First-principles data

At the r2SCAN level, Mn4Pd3Zn(010) surface (Pmmm) shows a surface energy per unit area of 1.63 J m-2.

At the r2SCAN level, the (010) surface of V6InSn (Amm2) shows a work function φ of 3.89 eV.

At the r2SCAN+rVV10 level, Pb2ZrO5 (P21/m) shows a magnetic moment of 0.00 μB per atom.

According to r2SCAN+rVV10, CuInSn2SiN4 (P21/c) has a heat of formation of -0.32 eV atom⁻¹.